formula, symmetry, case, functional, remark, result
Ti4Cr2C3N3, P3m1, "Cl substituting for C (site 3 of 3), 1 in 12", N12, -, average DOS within approximately ±0.4 eV of the Fermi level 0.410 states/eV per atom; electron spin polarization in an energy window around EF 7.15 %; net magnetic moment of the simulation cell (spin only) 12.7 μ_B; maximum atom-resolved spin moment 2.194 μ_B
HfTaSe, P4/nmm, -, MS-B86bl, -, average DOS within approximately ±0.4 eV of the Fermi level 0.554 states/eV per atom
ordered Ba0.5Ca0.5IrN, P-4m2, -, HSE03, -, average DOS within approximately ±0.4 eV of the Fermi level 0.231 states/eV per atom
Ni5GaBi, P4/mmm, "In incorporated on the Bi sublattice, 1 in 4", PBEsol, -, average DOS within approximately ±0.4 eV of the Fermi level 0.882 states/eV per atom
Rh5PtAl6, Cmmm, -, HSE06, -, average DOS within approximately ±0.4 eV of the Fermi level 0.231 states/eV per atom
NbW3S7Se, Cm, "neutral S self-interstitial, 24-atom cell", r2SCAN+D3(BJ), "doubtful: the cells may differ in a second way, such as a distortion that only some of them made, so their differences needn't come from the stated change", average DOS within approximately ±0.4 eV of the Fermi level 0.221 states/eV per atom
CV2, P-3m1, "S substituting for C, 1 in 9", PBEsol, -, average DOS within approximately ±0.4 eV of the Fermi level 0.634 states/eV per atom
Zr2Sn, P6_3/mmc, -, PBEsol, -, average DOS within approximately ±0.4 eV of the Fermi level 0.648 states/eV per atom